With SevenNet-l3i5 (machine-learned potential), we obtain for Ag₂Al₅Cu₂Rh (space group Cm, #8) a shear modulus (Hill average) of 31.80 GPa and a Young's modulus (Hill average) of 86.95 GPa. With PBE, we obtain for O₄SiTi (space group P4̄2₁m, #113) (constrained to the GeSiO₄ lattice) a shear modulus (Hill average) of 145.1 GPa, a Young's modulus (Hill average) of 373.2 GPa, an elastic constant C11 of 361.0 GPa, an elastic constant C12 of 248.1 GPa and an elastic constant C13 of 204.7 GPa. With PBEsol, we obtain for Cs3Bi (space group Fm-3m) a shear modulus (Hill average) of 5.01 GPa, a Young's modulus (Hill average) of 12.94 GPa, an elastic constant C11 of 12.51 GPa, an elastic constant C12 of 9.26 GPa and an elastic constant C44 of 10.15 GPa. With PET-OMAD-S (machine-learned potential), we obtain for rock-salt MgTe a shear modulus (Hill average) of 30.86 GPa, a Young's modulus (Hill average) of 77.43 GPa, an elastic constant C11 of 104.2 GPa, an elastic constant C12 of 26.79 GPa, an elastic constant C44 of 26.51 GPa and a Poisson's ratio (Hill average) of 0.255. Calculations on B₂HfZr (space group Pmc2₁, #26) with PET-MAD-S 1.6 (machine-learned potential) yield a shear modulus (Hill average) of 134.2 GPa, a Young's modulus (Hill average) of 313.0 GPa, a Poisson's ratio (Hill average) of 0.166, a longitudinal speed of sound in a polycrystal of 6.055 km/s, a transverse speed of sound in a polycrystal of 3.833 km/s and an elastic Debye temperature of 530.7 K. When unstrained TiO2 (rutile, P42/mnm) is measured, the shear modulus is 112.04 GPa (single crystal, 298 K, Hill average from single-crystal constants, ultrasonic pulse) and the Poisson's ratio is 0.28. When unstrained TiO2 (tetragonal) is measured, the Young's modulus is 280 GPa. Calculations on TiO2 (space group Pa-3) (on the lattice of SnO2) with PET-MAD-S 1.6+D3(BJ) (machine-learned potential) yield a shear modulus (Hill average) of 71.77 GPa, a Young's modulus (Hill average) of 182.4 GPa, an elastic constant C11 of 250.4 GPa, an elastic constant C12 of 73.76 GPa, an elastic constant C44 of 62.45 GPa and a Poisson's ratio (Hill average) of 0.271. With PET-OMat-S (machine-learned potential), we obtain for CInTiZr (space group P6̄m2, #187) a shear modulus (Hill average) of 75.85 GPa, a Young's modulus (Hill average) of 185.7 GPa, an elastic constant C11 of 228.0 GPa, an elastic constant C12 of 64.66 GPa, an elastic constant C13 of 50.76 GPa and an elastic constant C33 of 221.2 GPa. With PET-OMat-S (machine-learned potential), we obtain for B₄Fe₂W (space group Immm, #71) a shear modulus (Hill average) of 168.3 GPa, a Young's modulus (Hill average) of 424.1 GPa, a Poisson's ratio (Hill average) of 0.260, a longitudinal speed of sound in a polycrystal of 7.325 km/s, a transverse speed of sound in a polycrystal of 4.173 km/s and an elastic Debye temperature of 681.6 K.